ZrNaBr$_{4}$ [P2/m, No. 10]; r²SCAN+rVV10; electron mass within layers: 2.1 m_e; electron density of states mass: 4.2 m_e; effective density of conduction states at 300 K: 2.1e+20 per cm³; distance to the next conduction band of its spin: 0.03 eV; hole mass: 1.3 m_e; hole mass within layers: 0.86 m_e
B2TeO5 [C2/c]; r²SCAN+rVV10; electron mass within layers: 2.9 m_e; electron density of states mass: 3.9 m_e; effective density of conduction states at 300 K: 1.9e+20 per cm³; distance to the next conduction band: 0.00 eV; hole mass: 8.8 m_e; hole mass within layers: 11 m_e
C8H4MnO4 [P2/c]; r²SCAN+rVV10; electron mass within layers: 15 m_e; electron density of states mass: 8.1 m_e; effective density of conduction states at 300 K: 5.8e+20 per cm³; distance to the next conduction band of its spin: 0.00 eV; hole mass: 33 m_e; hole mass within layers: 24 m_e
Zn$_{2}$P$_{2}$S$_{6}$ [C2/m, No. 12]; r²SCAN+rVV10; electron mass within layers: 0.27 m_e; electron density of states mass: 0.37 m_e; effective density of conduction states at 300 K: 5.8e+18 per cm³; distance to the next conduction band: 1.14 eV; hole mass: 0.75 m_e; hole mass within layers: 0.53 m_e
C$_{9}$H$_{10}$NO$_{12}$Tb [P$\bar{1}$, No. 2]; r²SCAN+rVV10; electron mass within layers: 5.4 m_e; electron density of states mass: 10 m_e; effective density of conduction states at 300 K: 8.1e+20 per cm³; distance to the next conduction band: 0.10 eV; hole density of states mass: 22 m_e; effective density of valence states at 300 K: 2.6e+21 per cm³
ZnSeO$_{3}$·H$_{2}$O [P2$_{1}$/c, No. 14]; r²SCAN+rVV10; electron mass within layers: 4.3 m_e; electron density of states mass: 6.1 m_e; effective density of conduction states at 300 K: 3.7e+20 per cm³; distance to the next conduction band: 0.00 eV; hole mass: 2.7 m_e; hole mass within layers: 3.5 m_e
Bi3IrS6 [P21/m]; r²SCAN+rVV10; electron mass within layers: 0.75 m_e; electron density of states mass: 2.2 m_e; effective density of conduction states at 300 K: 8e+19 per cm³; distance to the next conduction band: 0.06 eV; hole mass: 1.1 m_e; hole mass within layers: 1.0 m_e
CuAsS$_{2}$ [Pnma, No. 62]; r²SCAN+rVV10; electron mass within layers: 0.31 m_e; electron density of states mass: 2.2 m_e; effective density of conduction states at 300 K: 8.4e+19 per cm³; distance to the next conduction band: 0.00 eV; hole mass: 0.90 m_e; hole mass within layers: 0.65 m_e
AuPuI6 [P-1]; r²SCAN+rVV10; electron mass within layers: 0.56 m_e; electron density of states mass: 1.9 m_e; effective density of conduction states at 300 K: 6.3e+19 per cm³; distance to the next conduction band of its spin: 0.18 eV; hole mass: 5.1 m_e; hole mass within layers: 4.6 m_e
LiUSn2S5 [Cmc21]; r²SCAN+rVV10; electron mass within layers: 10 m_e; electron density of states mass: 7.1 m_e; effective density of conduction states at 300 K: 4.8e+20 per cm³; distance to the next conduction band of its spin: 0.00 eV; hole mass: 0.69 m_e; hole mass within layers: 0.62 m_e
InSe$_{3}$ [P1, No. 1]; r²SCAN+rVV10; electron mass within layers: 0.30 m_e; electron density of states mass: 0.56 m_e; effective density of conduction states at 300 K: 1e+19 per cm³; distance to the next conduction band: 0.65 eV; hole mass: 1.5 m_e; hole mass within layers: 1.1 m_e
YSeI [Pmmn, No. 59]; r²SCAN+rVV10; electron mass within layers: 0.87 m_e; electron density of states mass: 1.7 m_e; effective density of conduction states at 300 K: 5.4e+19 per cm³; distance to the next conduction band: 0.00 eV; hole mass: 0.90 m_e; hole mass within layers: 0.88 m_e
IrBrCl$_{2}$ [C2/m, No. 12]; r²SCAN+rVV10; electron mass within layers: 2.4 m_e; electron density of states mass: 3.6 m_e; effective density of conduction states at 300 K: 1.7e+20 per cm³; distance to the next conduction band: 0.00 eV; hole mass: 1.5 m_e; hole mass within layers: 1.3 m_e
U(C$_{2}$O$_{4}$)$_{2}$·2H$_{2}$O [C2/c, No. 15]; r²SCAN+rVV10; electron mass within layers: 5.5 m_e; electron density of states mass: 6.7 m_e; effective density of conduction states at 300 K: 4.3e+20 per cm³; distance to the next conduction band of its spin: 0.00 eV; distance to the conduction bottom of the other spin: 0.94 eV; hole mass: 41 m_e
LaN$_{3}$O$_{9}$ [P2$_{1}$/c, No. 14]; r²SCAN+rVV10; electron mass within layers: 3.8 m_e; electron density of states mass: 3.6 m_e; effective density of conduction states at 300 K: 1.7e+20 per cm³; distance to the next conduction band: 0.03 eV; hole mass: 14 m_e; hole mass within layers: 12 m_e
TlOCl [Pmmn, No. 59]; r²SCAN+rVV10; electron mass within layers: 0.26 m_e; electron density of states mass: 0.28 m_e; effective density of conduction states at 300 K: 3.7e+18 per cm³; distance to the next conduction band: 2.37 eV; hole mass: 2.1 m_e; hole mass within layers: 1.5 m_e